{"compound": "BaTaF7", "space_group": "Pa-3", "system": "O on F's site, site 24d at 0.1 0.13 0.77", "method": "r2SCAN with HSE06 band edges", "E_ZPL (electron capture, initial charge 0) [eV]": 4.19, "Franck-Condon shift dFC for capture of an electron by a center of charge 0 [eV]": 2.22, "mean energy of the phonons coupled to electron capture by a center of charge 0 [meV]": 47, "lower-bound Huang-Rhys factor for capture of an electron by the defect with charge 0": 47.0, "classical energy barrier to non-radiative electron capture by the defect in charge state 0 [eV]": 0.44, "vertical emission energy for radiative electron capture by the 0 state [eV]": 1.98}
{"compound": "C₁₀H₁₄N₈O₄S₂", "space_group": "P2₁/c, No. 14", "system": "N-site vacancy, site 4e at 0.04 0.16 0.6", "method": "r2SCAN+rVV10 with HSE06 band edges", "remark": "further charges may be stable", "ZPL for capture of a valence-band hole (initial charge state -1) [eV]": 2.63, "dFC (hole capture, initial charge state -1) [eV]": 0.77, "mean phonon energy Eph for capture of a hole by the -1 charge state [meV]": 90, "crossing-point barrier for nonradiative multiphonon hole capture by the center in charge state -1 [eV]": 1.11, "vertical emission energy for radiative hole capture by the -1 state [eV]": 1.85, "300 K emission peak width (FWHM) for capture of a VBM hole by the -1 charge state [eV]": 0.64}
{"compound": "orthorhombic BaF2", "space_group": "Pnma", "system": "Y on Ba's site", "method": "r2SCAN with HSE06 band edges", "ZPL for capture of a valence-band hole (initial charge state 0) [eV]": 8.23, "dFC (hole capture, initial charge state 0) [eV]": 2.50, "vertical emission energy for radiative hole capture by the 0 state [eV]": 5.73, "300 K emission peak width (FWHM) for capture of a VBM hole by the 0 charge state [eV]": 0.88}
{"compound": "C9H5N3", "space_group": "P21/c", "system": "O on N's site, site 4e at 0.27 0.08 0.11", "method": "r2SCAN+rVV10 with HSE06 band edges", "remark": "further charges may be stable", "E_ZPL (electron capture, initial charge +1) [eV]": 1.88, "Franck-Condon shift dFC for capture of an electron by a center of charge +1 [eV]": 0.25, "mean energy of the phonons coupled to electron capture by a center of charge +1 [meV]": 154, "classical energy barrier to non-radiative electron capture by the defect in charge state +1 [eV]": 2.60, "vertical emission energy for radiative electron capture by the +1 state [eV]": 1.63, "full width at half maximum of the emission band at 300 K for electron capture at charge +1 [eV]": 0.47}
{"compound": "Ca₃(BO₃)₂", "space_group": "R-3c, No. 167", "system": "B-site vacancy", "method": "r2SCAN with HSE06 band edges", "E_ZPL (electron capture, initial charge -2) [eV]": 3.61, "Franck-Condon shift dFC for capture of an electron by a center of charge -2 [eV]": 1.42, "mean energy of the phonons coupled to electron capture by a center of charge -2 [meV]": 47, "lower-bound Huang-Rhys factor for capture of an electron by the defect with charge -2": 29.8, "classical energy barrier to non-radiative electron capture by the defect in charge state -2 [eV]": 0.85, "vertical emission energy for radiative electron capture by the -2 state [eV]": 2.20}
{"compound": "Ba2LaTaO6", "space_group": "P21/c", "system": "Y on Ba's site", "method": "r2SCAN with HSE06 band edges", "remark": "further charges may be stable", "ZPL for capture of a valence-band hole (initial charge state 0) [eV]": 4.68, "dFC (hole capture, initial charge state 0) [eV]": 0.95, "mean phonon energy Eph for capture of a hole by the 0 charge state [meV]": 70, "lower limit on the Huang–Rhys factor for hole capture by a center of charge 0": 13.5, "crossing-point barrier for nonradiative multiphonon hole capture by the center in charge state 0 [eV]": 3.68, "vertical emission energy for radiative hole capture by the 0 state [eV]": 3.74}
{"compound": "SrCa₅O₆", "space_group": "C2/m, No. 12", "system": "substitutional Li impurity at the Sr site", "method": "r2SCAN with HSE06 band edges", "E_ZPL (electron capture, initial charge 0) [eV]": 4.28, "Franck-Condon shift dFC for capture of an electron by a center of charge 0 [eV]": 0.97, "mean energy of the phonons coupled to electron capture by a center of charge 0 [meV]": 50, "lower-bound Huang-Rhys factor for capture of an electron by the defect with charge 0": 19.3, "classical energy barrier to non-radiative electron capture by the defect in charge state 0 [eV]": 2.82, "vertical emission energy for radiative electron capture by the 0 state [eV]": 3.31}
{"compound": "Zr2SeS3", "space_group": "C2/m", "system": "Ni on Zr's site, site 4i at 0.25 0 0.12", "method": "r2SCAN+rVV10 with HSE06 band edges", "remark": "further charges may be stable", "E_ZPL (electron capture, initial charge 0) [eV]": 0.70, "Franck-Condon shift dFC for capture of an electron by a center of charge 0 [eV]": 0.50, "mean energy of the phonons coupled to electron capture by a center of charge 0 [meV]": 27, "lower-bound Huang-Rhys factor for capture of an electron by the defect with charge 0": 18.3, "classical energy barrier to non-radiative electron capture by the defect in charge state 0 [eV]": 0.02}